Calculated properties

compound, space group, system, theory, remark, result
ZrCuGa2 intermetallic, "P4/mmm, No. 123", -, r2SCAN, -, electrical resistivity of a square nanowire 8 nm wide at 300 K (r2SCAN) 27.6 micro-ohm cm
BeReN3 (beryllium rhenium nitride), "Cc, No. 9", "temperature: 300, grain: 50", "Boltzmann equation in PET-MAD, on a structure that the potential relaxed and DFT didn't", -, "isotropic average of the lattice thermal conductivity κl at 300 K from MLP-based BTE calculations 10.73 W m-1 K-1; κL along the highest-κL direction (BTE, MLIP, 300 K) 13.01 W m-1 K-1; lowest directional lattice thermal conductivity at 300 K from the Boltzmann transport equation with a machine-learning interatomic potential 8.86 W m-1 K-1; lattice thermal conductivity anisotropy ratio κ_max/κ_min at 300 K (BTE, machine-learned potential) 1.47; Tr(κL)/3 of the isotope-pure crystal at 300 K from the phonon Boltzmann equation with an ML interatomic potential 10.76 W m-1 K-1; mean frequency-normalised phonon linewidth at 300 K from MLIP-based Boltzmann transport 1.4 %"
MgCuP (magnesium copper phosphide), "Pnma, No. 62", -, r2SCAN+rVV10, -, crystal density 4.52 g/cm^3; decomposition energy ΔEd (compound minus competing phases) -21 meV per atom; cohesive energy of the solid 3.68 eV/atom
InTiTaO6, Pna21, -, evGW0, -, computed VBM–CBM gap 5.80 eV
Li3GaAl2O6, C2/m, -, HSE06, -, computed minimum vertical gap between the valence and conduction bands 7.46 eV
Ba2CuPdF2 (barium copper palladium fluoride), "R3m, No. 160", -, r2SCAN, -, net magnetic moment μ 0.00 Bohr magnetons per atom
In3PO4, "P6_3, No. 173", -, "an independent-particle absorption spectrum (r2SCAN+rVV10, shifted to HSE06's gap)", -, double refraction for 589 nm light 0.834; refractive index at 589 nm 3.15; computed energy of the absorption threshold above the fundamental gap 1.01 eV
ZrIn intermetallic, "P4/mmm, No. 123", -, r2SCAN, -, ρ(300 K) 15.2 micro-ohm cm
VO2F, Cc, -, r2SCAN+rVV10, -, ε(0) 34.6
Ca3TlO (calcium thallium oxide), "Pm-3m, No. 221", -, r2SCAN, -, net magnetic moment μ 0.10 Bohr magnetons per atom
NbS2Cl2, C2/m, -, r2SCAN+D4, -, minimum energy spacing between the highest and second-highest valence bands near the band edge 0.88 eV; hole effective mass in the lightest direction 1.10 mₑ; hole effective mass in the heaviest direction 11.68 mₑ; separation ΔE between the top valence band and the next lower band at the hole band edge 1.14 eV; in-plane electron effective mass anisotropy ratio (max/min) 1.8; minimum in-plane me* 1.32 mₑ
AuAsTe, "Pca2_1, No. 29", -, r2SCAN with spin-orbit coupling, -, VB-edge spin splitting Δv from r2SCAN 41 meV; CBM spin splitting (r2SCAN) 71 meV; valley splitting at the valence band maximum (r2SCAN) 0.000 meV
Sb2TeSe2, "Cm, No. 8", -, rev-vdW-DF2, -, crystal density 5.83 g/cm^3; decomposition energy ΔEd (compound minus competing phases) 86 meV per atom; density of states at the Fermi energy 0.04 per eV per atom
Lu2NiBeB8 (lutetium nickel beryllium boride), "Amm2, No. 38", -, "PBEsol, Reuss's bound at 300 K", -, PBEsol Reuss bulk modulus KR at 300 K 192.6 GPa
ZrB (zirconium boride), "Cmcm, No. 63", -, r2SCAN, the magnetic order is undecided, largest atomic magnetic moment 0.09 μB; saturation magnetization 0.10 T; absolute value of the spin polarization at EF 33 %; magnetic energy difference ΔE = E_other − EFM (lowest-energy other order) 4 meV per magnetic atom
ZrPdSe2S2, "R-3m, No. 166", spin-unpolarized, r2SCAN+rVV10, -, ΔHf -1.03 eV/atom